[HSE06 ΔSCF on r²SCAN geometries] monoclinic HfO2 (P21/c), S on O's site next to Ti on Hf's site, charge +2, on the O site with 3 Hf at 2.04 to 2.14 Å, atom: S with 1 O at 1.68 Å, 1 Ti at 2.33 Å and 5 Hf at 2.71 to 3.33 Å, part of the defect (remark: such values missed their lab check, which had only other elements): S 2p core-level binding energy shift relative to substitutional S on the O site in charge state 0 = 3.20 eV
[HSE06 ΔSCF on HSE06+D3(BJ) geometries] a-SiO2 on monolayer MoS2, S atom (bonded to 3 Mo at 2.35 to 2.36 Å; 1.0 Å from the defect's centre; 1.8 Å into the monolayer MoS2 from the interface) at an S vacancy (charge +1; spin moment 1 μB; 1.5 Å into the monolayer MoS2 from the interface) in a stack (remark: atoms' shifts narrowly missed their lab check; one small model of the interface; the mean of any spin-split line; includes a wider rearrangement of the stack; atoms move off their sites): change in the same atom's S 2p binding energy on introducing the defect = 0.29 eV
[PBEsol ΔSCF on r²SCAN geometries] zinc-blende gallium(III) phosphide (No. 216), Mg–S defect pair (Mg_Ga–S_P), charge 0, atom: S with 3 Ga at 2.41 Å and 1 Mg at 2.47 Å, part of the defect (remark: such values missed their lab check, which had only other elements; one k-point can split like atoms by about 0.3 eV): S 2p core-level binding energy shift relative to substitutional S on the P site in charge state +1 = -0.45 eV
[PBEsol ΔSCF on HSE06+D3(BJ) geometries] a-HfO2 on monolayer WS2, S atom (bonded to 3 W at 2.36 to 2.37 Å; 3.2 Å from the defect's centre; 1.4 Å into the monolayer WS2 from the other interface) at an S vacancy (charge 0; 1.5 Å into the monolayer WS2 from the interface) in a stack (remark: atoms' shifts narrowly missed their lab check; one small model of the interface): change in the same atom's S 2p binding energy on introducing the defect = -0.11 eV, initial-state component of the S 2p CLS vs. the same atom in the defect-free cell = -0.13 eV, contribution of final-state screening to the sulfur 2p XPS shift compared with the same atom without the defect = 0.02 eV
[PBEsol ΔSCF on r²SCAN geometries] wurtzite AlN (P63mc), S on N's site next to S on N's site, charge 0, atom: S with 4 Al at 2.20 to 2.42 Å, part of the defect (remark: such values missed their lab check, which had only other elements): S 2p core-level binding energy shift relative to substitutional S on the N site in charge state +1 = -0.75 eV
[PBEsol ΔSCF on r²SCAN geometries] zinc-blende gallium(III) arsenide (No. 216), S–H defect pair (S_As–H_i), charge 0, atom: S with 3 Ga at 2.39 Å, part of the defect (remark: such values missed their lab check, which had only other elements; one k-point can split like atoms by about 0.3 eV): S 2p core-level binding energy shift relative to substitutional S on the As site in charge state +1 = -0.68 eV